Simulation summary

## cubic Cu (Fm3̄m), Bi substituting for Cu at the unstable stacking fault for 1/2[11̄0] slip on (110)
PBEsol on r2SCAN geometries results
remark: not checked against measurements
ΔE_seg (site adjacent to the fault plane, nearest position, negative = segregation favored): -0.448 eV

## CH3 adsorbed on Al/Sc-terminated Al3Sc(111)
rev-vdW-DF2 results
change in zero-point energy upon adsorption: 0.13 eV
net atoms-in-molecules (AIM) charge of the adsorbate: -0.76 e
ΔΦ (after minus before adsorption) at one adsorbate per 1.16 nm²: -0.15 eV
highest adsorbate normal-mode frequency (harmonic approximation): 2977 cm-1

## CuAl (C2/m), interstitial H, cell with β = 125°
RPBE results
remark: not checked against measurements
E_f − E_f,min for H sites, Cu-rich limit bounded by zero native defect formation energy: 0.00 eV
E_f − E_f,min for H sites, Al-rich limit bounded by zero native defect formation energy: 0.21 eV
formation energy above that of the most favorable H site, for chemical potentials at the middle of their allowed range: 0.01 eV

## m-HfO₂, vacancy on the O sublattice, O site type: 3 × Hf at mean 2.08 Å, spin polarization 1 μB at q = +1 and 0 μB at q = 0, metastable minimum used for q = 0
HISS + one-dimensional multiphonon theory with HSE06 coupling results
remark: other routes probably dominate; such values missed their lab check badly, and real capture can be far faster
direct NMP electron capture cross section, 300 K, charge state +1: 1.5e-17 cm²

## Si₀.₅Ge₀.₅(100)-(2×1), with one H on each dimer atom, etch step (*Ge)2(*SiH)GeF + HF(g) + H2O(g) → (*Ge)2GeF2 + *SiH2 + H2O(g) (HF breaking the Ge-Si dimer bond, with H2O as the proton's relay), lateral cell area of 1.22 nm²
r2SCAN+rVV10 results
remark: one random arrangement of the alloy
zero-point energy contribution to the activation energy from the adsorbed state: -0.09 eV
ZPE correction to the transition-state energy (vs. separated reactants): 0.09 eV
zero-point vibrational energy correction to the coadsorption energy of both reactants before reaction: 0.17 eV
zero-point vibrational energy correction to the overall reaction energy, separated reactants to separated products: 0.02 eV

## α-cristobalite SiO₂(101) with 4.9 single Si-OH groups per nm², reaction O-InMe2* + O3 → O-InMe(OOOMe)* (oxidant's insertion; following O-H* + InMe3 → O-InMe2* + CH4; the grafted In is bonded to one O and one OH of the surface), 1.63 nm² slab cell
ωB97M-V//r2SCAN+rVV10 results
remark: not checked against measurements
reaction energy with the separated reactants as the zero of energy, to the product: -2.84 eV
reaction energy at the most stable site found, from separated reactants to product: -3.18 eV

## gas-phase dissociative ionization e⁻ + SH(OiPr) → S(OiPr)⁺ + H + 2 e⁻
ωB97M-V//ωB97X-D3(BJ) results
remark: not checked against measurements
0 K thermochemical threshold energy: 11.65 eV

## defect-free O site near the all-amorphous interface of HfO₂ on InGaZnO₄, 6.4 Å into the amorphous InGaZnO4 from interface 1, total charge +1, reaction: O-H → H on another O, sought towards the channel's middle
r2SCAN meta-GGA results
remark: one path at one site in one model; the start is hardly a minimum; not checked against measurements
forward activation energy: 0.02 eV
reaction energy (negative = exothermic): -0.32 eV

## reaction Ir(CH2CHCHCH2)(Cp)* → Ir(cyclo[CCHCHCHCH])(CH2CHCHCH2)* + H* on Ir(111)
harmonic transition-state theory on optB88-vdW//rev-vdW-DF2 results
remark: the same calculation in rev-vdW-DF2 missed its lab check on barriers
log₁₀ of the forward rate constant kf (s⁻¹) at 200 °C: 8.8
log₁₀ of the forward rate constant kf (s⁻¹) at 300 °C: 9.7
log₁₀ of the forward rate constant kf (s⁻¹) at 400 °C: 10.3
lg(k_rev/s⁻¹) at 300 °C, site-normalised, unit coverages: -15.8
log10 of the reactive uptake coefficient per gas-surface collision at T = 300 °C: -0.1

## a-In-Zn-O (cation ratio In:Zn = 5:1), O atom (bonded to 4 In; 3.42 Å from the defect) at an O vacancy holding one H (charge -1; as H on metal; the missing O was bonded to 3 In; nearest metals In at 1.9 Å, In at 2.0 Å, In at 2.4 Å, In at 2.7 Å and Zn at 4.0 Å)
r2SCAN meta-GGA results
remark: such values missed their lab check; a learned potential made the glass; the structure isn't a minimum in HSE06; it may ionize in a larger cell; metals trap two of the electrons, and in HSE06 such forms are almost never as stable as charge +1
oxygen-17 quadrupolar coupling C_Q: 1.23 MHz
electric field gradient asymmetry parameter: 0.89

## amorphous 1:1:4 indium-gallium-zinc oxide, Zn atom (bonded to 4 O at 1.94 to 1.99 Å), quenched sample no. 1, free of defects
r2SCAN meta-GGA results
remark: such values missed their lab check; a learned potential made the glass
⁶⁷Zn C_Q: 14.8 MHz
electric field gradient asymmetry parameter: 0.79

## Σ13 (320)[001] symmetric tilt grain boundary in diamond-cubic Si
r2SCAN meta-GGA results
site-to-nucleus distance of the largest interstitial site: 2.53 angstrom

## monolayer MoS₂, one impact of a neutral 25 eV H atom, incident along the normal, aimed at a point 0.1 Å from the highest Mo atom, on a line that passes 1.77 Å from S at the top and 1.80 Å from S at the top, slab at 0 K, depths below the host's highest atom, negative above it
r2SCAN molecular dynamics results
remark: one trajectory, not a mean
potential energy gained by the system at time 5.2 fs: 24.51 eV
potential energy gained by the system at time 6.3 fs: 1.61 eV
potential energy gained by the system at time 7.3 fs: 0.15 eV
potential energy gained by the system at time 8.2 fs: -0.04 eV
potential energy gained by the system at time 10 fs: 0.00 eV
potential energy gained by the system at time 11 fs: 0.06 eV

## an isolated pair of neutral Ar and Fe atoms, lowest electronic state found, classical scattering by the repulsive part of the potential, by centre-of-mass energy
scalar-relativistic MP2 results
remark: not checked against measurements; less sure, as one determinant describes the pair poorly; far from CCSD(T), as second order isn't enough
momentum-transfer cross section at 100 eV: 3.05 Å²
momentum-transfer cross section at 300 eV: 1.79 Å²
momentum-transfer cross section at 1000 eV: 0.949 Å²
momentum-transfer cross section at 3000 eV: 0.448 Å²

## the reaction CH3C(CH)CH2* + O* → CH2C(CH)CH2* + OH* on Ru(10-15)
harmonic transition-state theory on optB88-vdW//rev-vdW-DF2 results
remark: the same calculation in rev-vdW-DF2 missed its lab check on barriers
log10 of the forward rate constant in site⁻¹ s⁻¹ at 200 °C and unit coverages: -2.9
log10 of the forward rate constant in site⁻¹ s⁻¹ at 300 °C and unit coverages: -0.3
log10 of the forward rate constant in site⁻¹ s⁻¹ at 400 °C and unit coverages: 1.6
lg(k_rev/s⁻¹) at 300 °C, site-normalised, unit coverages: -2.3

## gaseous AlMe2(hfac)⁻, doublet, anion of: (hexafluoroacetylacetonato)dimethylaluminium
ωB97X-D3(BJ) results
zero point energy (ZPE): 3.728 eV